At the HSE12s level, Y2C electride in R-3m (+1.6% biaxial strain in the (0001) plane, other dimensions held) shows a mean density of states in a window of roughly ±0.2 eV centred on E<sub>F</sub> of 0.623 states/eV per atom, an average v<sub>F</sub> of 2.123 10⁵ m/s, an energy difference ΔE with respect to the unstrained lattice of 7.614 meV per atom and an average in-plane stress (tensile positive) of 3.226 GPa. At the PET-MAD-S 1.6 (machine-learned potential) level, MoN<sub>2</sub> in P-6m2, no. 187 (at p = 5 GPa) shows a V/N of 9 Å³/atom. At the r2SCAN level, MgSnTi<sub>2</sub> in P4/mmm, no. 123 (with the lattice vectors of MgSc<sub>2</sub>Sn) shows a ⟨d<sub>NN</sub>⟩ of 3.132 Å and a mean distance d<sub>avg</sub> of the 12 nearest atoms from the Ti site of 3.158 Å. According to HSE06+D3, ILi in P-3m1, no. 164 (under uniaxial strain of +1% in the [1-100] direction) has a computed minimum direct band gap of 5.200 eV, an energy difference ΔE with respect to the unstrained lattice of 0.127 meV per atom and a uniaxial stress σ (positive in tension) of 0.123 GPa. Experiment gives unstrained ILi (Fm-3m) a band gap of 6.0 eV. According to PBEsol, Ag<sub>4</sub>AuCu in C2/m, no. 12 (remark: doubtful: the cell and its end members may not have kept one structure) has an energy relative to the composition-weighted average of AuAg<sub>2</sub> and CuAg<sub>2</sub> in their Immm forms of 13.33 meV per atom. According to r2SCAN, ordered Sn<sub>0.25</sub>Si<sub>0.25</sub>Ge<sub>0.5</sub> in R3m, no. 160 (+3% biaxial strain parallel to (0001)) has a V/N of 26 Å³/atom. According to r2SCAN+rVV10, BiNi<sub>5</sub>Te<sub>2</sub> in I4/mmm, no. 139 has a ρ<sub>calc</sub> of 8.992 g cm⁻³, a ⟨d<sub>NN</sub>⟩ of 2.518 Å, an a of 3.834 Å, a unit-cell parameter c of 19.03 Å and a mean distance d<sub>avg</sub> of the 12 nearest atoms from the Bi site of 2.664 Å. At the HISS level, Be<sub>4</sub>CsP<sub>3</sub> in P4/mmm, no. 123 (at p = 8 GPa) shows a computed minimum direct band gap of 1.575 eV. At the HSEsol level, cubic O<sub>3</sub>Re (at p = 6 GPa) shows a computed band gap E<sub>g</sub> of 0.0 eV. When O3Re (Pm-3m) at ambient pressure is measured, the band gap is 0 eV (metallic, no gap). According to PBEsol, ordered AlP<sub>0.5</sub>As<sub>0.5</sub> in P3m1, no. 156 (under uniaxial strain of +1.5% in the [0001] direction) (remark: without LO-TO splitting) has a top zone-centre optical mode of 410 1/cm. According to HSE06, MoNi<sub>5</sub> in Cmmm, no. 65 (remark: without LO-TO splitting) has a top zone-centre optical mode of 274 1/cm. At the PBEsol level, F<sub>4</sub>InLu<sub>3</sub>O<sub>4</sub> in P1, no. 1 shows a G<sub>H</sub> of 52.81 GPa, an aggregate Young's modulus Y (VRH) of 140.0 GPa, a highest Γ-point phonon frequency of the simulation cell of 616.5 1/cm, an energy relative to the composition-weighted average of InOF and LuOF in their P21/c forms of 13.98 meV per atom, a ν<sub>VRH</sub> of 0.326 and a polycrystalline P-wave velocity of 4.979 km/s. At the PBEsol level, TaWMo4 in Cmmm shows a V/N of 16 Å³/atom. At the LMBJ level, ilmenite-type Cl<sub>3</sub>MnNa (+3% biaxial strain parallel to (11-20)) shows a net spin moment of 1.0 μ_B/atom. According to r2SCAN+SOC, MoSi2 in P4/mmm has an E<sub>f</sub> of 0.2 eV/atom. As measured, MoSi2 (tetragonal, I4/mmm) has a formation enthalpy of -131.9 kJ/mol, or -0.4557 eV/atom. According to HSE06, HfVP in P-62m has a computed band gap E<sub>g</sub> of 0.0 eV.